Simulation summary

* Pt5Se4 in P21/c, at 300 K: r2SCAN (remark: metallic, and in good metals electrons carry most of the heat; the lattice part leaves out scattering by electrons, so may be too high) electronic thermal conductivity at 300 K from the Wiedemann–Franz law (PBEsol) 33 W/mK, κph 8.9 W/mK, κ_lat without phonon-isotope scattering 9.0 W/mK, phonon thermal conductivity for a grain size of 100 nm 5.1 W/mK, thermal diffusivity α (lattice only) 4.3 mm²/s, constant-volume heat capacity 2.09 MJ/(m³ K), heat-capacity-weighted phonon–phonon linewidth in per cent of frequency 0.46
* NaBaBi in P-62m, at 600 K: r2SCAN+rVV10 κph 0.93 W/mK, κ_lat without phonon-isotope scattering 0.93 W/mK, phonon thermal conductivity for a grain size of 100 nm 0.77 W/mK, thermal diffusivity α (lattice only) 0.82 mm²/s, constant-volume heat capacity 1.13 MJ/(m³ K), heat-capacity-weighted phonon–phonon linewidth in per cent of frequency 3.7
* monoclinic Sr₂MoO₅ in C2/m: r2SCAN (remark: has imaginary modes) most imaginary phonon frequency -26 cm⁻¹, maximum phonon frequency 933 cm⁻¹, highest long-wavelength LO phonon frequency ωLO 933 cm⁻¹
* trigonal MnI₂ in P3̄m1, 300 K: r2SCAN+U+rVV10 wavenumber below which vibrational modes carry 50% of the heat current 39 cm⁻¹, wavenumber below which vibrational modes carry 90% of the heat current 79 cm⁻¹
* orthorhombic LaGaOS₂ in Pca2₁: r2SCAN ν of the strongest IR band 277 cm⁻¹, integrated molar absorption coefficient of the strongest IR band 696 km/mol, combined IR intensity of all vibrational modes 3178 km/mol, max. polar LO freq. 522 cm⁻¹
* enargite Cu₃AsS₄, hole-type charge carriers: r2SCAN + spin-orbit coupling (remark: The undoped crystal's own electrons and holes change the coefficient by 10 μV/K or more up to 10¹⁸ per cm³ at 300 K, up to 10²⁰ at 600 K and up to 10²⁰ at 900 K, and the second set's often at heavier doping and lower temperature too. Those values, of which some even have their sign reversed, hang on the gap, and on giving electrons and holes the same relaxation time. r2SCAN usually makes a gap too narrow. HSE06 gives these bands a gap of 0.94 eV) Seebeck coefficient at 300 K and a carrier concentration of 1e+18 cm⁻³ 222 uV/K, Seebeck coefficient at 300 K and a carrier concentration of 1e+19 cm⁻³ 324 uV/K, Seebeck coefficient at 300 K and a carrier concentration of 1e+20 cm⁻³ 168 uV/K, Seebeck coefficient at 300 K and a carrier concentration of 1e+21 cm⁻³ 66 uV/K
* hexagonal Zr₂NiAs₂ in P6₃/mmc: r2SCAN Δa/a0 in percent at a ΔV/V0 of 1% 0.23, percent expansion of the c axis for 1% volume expansion 0.53
* CsAsF6 in R-3: r2SCAN electronic part of the relative permittivity (εel) 2.00, ionic dielectric constant 2.53, optical index n 1.41, n_max − n_min 0.012, reflectance R (hν < Eg) 0.029, electronic contribution to the polarizability 8.10 Å³ per formula unit
* monoclinic ZnMnGa₄Se₈ in C2: r2SCAN+rVV10 and PBEsol+U elastic constant C44 36.2 GPa, elastic constant C55 16.5 GPa, elastic constant C66 36.4 GPa, elastic constant C15 1.2 GPa, elastic constant C25 0.1 GPa, elastic constant C35 -1.2 GPa
* triclinic BaAl₂GeS₆ in P1: r2SCAN (remark: signs depend on the cell's orientation) second-order NLO tensor element d11 -10.3 pm/V, second-order NLO tensor element d23 7.52 pm/V, second-order NLO tensor element d22 -7.36 pm/V, second-order NLO tensor element d12 5.48 pm/V, second-order NLO tensor element d16 -4.85 pm/V, second-order NLO tensor element d31 4.20 pm/V
* AgInSeS in Cc, at 300 K: r2SCAN+rVV10 upper cut-off frequency enclosing 50% of the integrated spectral thermal conductivity κ(ω) for 100 nm grains 38 cm⁻¹, upper cut-off frequency enclosing 90% of the integrated spectral thermal conductivity κ(ω) for 100 nm grains 125 cm⁻¹
* CN in Pnnm: r2SCAN heat of formation 0.40 eV per atom
* In3GaP4 in P-43m, holes: HSE06 + spin-orbit coupling Seebeck coefficient at 600 K and a carrier concentration of 1e+18 cm⁻³ 628 uV/K, Seebeck coefficient at 600 K and a carrier concentration of 1e+19 cm⁻³ 431 uV/K, Seebeck coefficient at 600 K and a carrier concentration of 1e+20 cm⁻³ 242 uV/K, Seebeck coefficient at 600 K and a carrier concentration of 1e+21 cm⁻³ 88 uV/K
* orthorhombic CaGa₂S₄ in Cccm: HSE06 electronic part of the relative permittivity (εel) 5.00, optical index n 2.24, n_max − n_min 0.238, reflectance R (hν < Eg) 0.146, electronic contribution to the polarizability 21.2 Å³ per formula unit
* rhombohedral CoAl₂Cr₃S₈ in R3m, 600 K: r2SCAN median phonon MFP for thermal transport 57 nm, median heat-carrier speed 3.6 km/s, median heat-carrier lifetime 13 ps
* rhombohedral Cd₄Te₃Se in R3m: r2SCAN ordinary refractive index 2.713, index of refraction for c-polarized light 2.722